{"compound": "Si(110) terminated by one H atom per outermost Si atom", "system": "reaction Si-H* + SiH3(NiPr2) → Si-SiH3* + HNiPr2 (ligand exchange on a hydrogen-ended surface), lateral cell area of 1.25 nm²", "method": "HSE06-D3(BJ)//r2SCAN+rVV10", "remark": "not checked against measurements", "adsorption energy before reaction (negative if bound) [eV]": -0.54, "reaction energy (from the separated reactants to the separated products) [eV]": -0.11, "reaction energy (from the separated reactants to the adsorbed products, before desorption) [eV]": -0.47, "desorption energy of the gaseous product [eV]": 0.36}